Computed values

r²SCAN shifted to the HSE06 gap run on triclinic LaTiO2N (P1) finished: computed optical absorption onset relative to Eg = 0.56 eV, direct optical absorption onset E_onset at 10 μm⁻¹ = 2.81 eV, absorption coefficient at 589 nm from direct transitions = 3.0 per μm, ideal solar conversion efficiency of a 0.5 micron thick PV cell without phonon-assisted absorption = 15.1 %
DFT-r2SCAN run on HfZrO4 (I41md) finished: Bader volume averaged over Hf sites = 10.0 Å3, Bader volume averaged over Zr sites = 10.1 Å3, Bader volume averaged over O sites = 14.0 Å3